compound, space group, functional, result
ZrZnAl2, P42/mmc, r²SCAN, volume 16.7 Å³/atom
orthorhombic HgAu2, Cmcm, r²SCAN, density 17.53 g/cm³; energy above competing phases 76 meV/atom; cohesive energy 2.38 eV/atom; states at Fermi level 0.30 per eV per atom